the tetragonal NbNiAg(001) surface (space group P4/nmm) (no spin) was studied in r2SCAN, where its surface energy equals 1.07 J/m2. the cubic Cu₃AuI₄(111) surface (space group P4̄3m) was studied in r²SCAN+rVV10, where its surface energy equals 0.18 J/m2. The (100) surface of Cr2GeSb4O13 (space group Cc) was studied in r²SCAN+U, where its surface energy equals 0.67 J/m2. Within r2SCAN, the tetragonal ZrNi₄As₂(201) surface (space group P4₂/mnm) is found to have a surface energy of 1.63 J/m2. the trigonal Ni₄O₇(0001) surface (space group P3m1) was studied in r2SCAN, where its surface energy equals 0.05 J/m2. the rhombohedral Y₄Ir₃TaO₁₄(0001) surface (space group R3̄m) was studied in r2SCAN, where its surface energy equals 1.31 J/m2. Within r²SCAN+rVV10, the trigonal ordered NbSe₀.₂₅S₁.₇₅(0001) surface (space group P3̄m1) is found to have a surface energy of 0.19 J/m2. Within r2SCAN, the tetragonal Ba₂RhH₆(102) surface (space group I4/mmm) is found to have a surface energy of 0.54 J/m2.